{"compound": "a bilayer of GaSe-type GaInSe2 (Se-Ga-In-Se from the bottom) in AbbA AccA stacking", "system": "sites lettered from the bottom, anions in capitals", "method": "optB86b-vdW", "remark": "not checked against measurements; sensitive to the choice of valence shells", "energy referenced to the AbbA BaaB stacking configuration [meV per unit cell]": 76.43, "vertical distance between the nearest atomic planes of adjacent layers [angstrom]": 3.798}
{"compound": "antiparallel bilayer of GaSe-type GaTe midway between AbbA BaaB and AbbA CbbC stacking", "system": "stacking listed bottom to top, anions in uppercase", "method": "rev-vdW-DF2", "remark": "not checked against measurements; sensitive to the choice of valence shells", "energy referenced to the AbbA BaaB stacking configuration [meV per unit cell]": 17.25, "vertical distance between the nearest atomic planes of adjacent layers [angstrom]": 3.555}
{"compound": "bilayer of GaSe-type GaInTe2 (Te-Ga-In-Te from the bottom) in AbbA AccA stacking", "system": "stacking listed bottom to top, anions in uppercase", "method": "LDA", "remark": "not checked against measurements", "energy referenced to the AbbA BaaB stacking configuration [meV per unit cell]": 88.23, "vertical distance between the nearest atomic planes of adjacent layers [angstrom]": 4.094, "electrostatic potential step Δφ across the slab (vacuum above minus below) [mV]": -167.0}
{"compound": "bilayer of GaSe-type Ga2SSe (S-Ga-Ga-Se from the bottom) on GaSe midway between AbbA BaaB and AbbA CbbC stacking", "system": "sites labeled bottom to top, uppercase for anions and lowercase for cations, strained to the same lattice parameter", "method": "LDA", "remark": "not checked against measurements", "energy referenced to the AbbA BaaB stacking configuration [meV per unit cell]": 13.83, "vertical distance between the nearest atomic planes of adjacent layers [angstrom]": 3.189, "electrostatic potential step Δφ across the slab (vacuum above minus below) [mV]": 208.3}